{"formula": "Ag15 Al7 B8 Be1 Eu1 O32", "sg": "P1", "xc": "DFT-r2SCAN", "remark": "the magnetic order is undecided", "largest atomic moment [μB]": 6.48, "magnetisation [T]": 0.11, "lead of parallel spins over the best other order [meV per magnetic atom]": 0.0}
{"formula": "Cr3 Nb9 S16", "sg": "C2/m", "xc": "DFT-r2SCAN", "remark": "the magnetic order is undecided", "largest atomic moment [μB]": 3.43, "magnetisation [T]": 0.13, "size of the spin polarisation at Fermi level [%]": 25}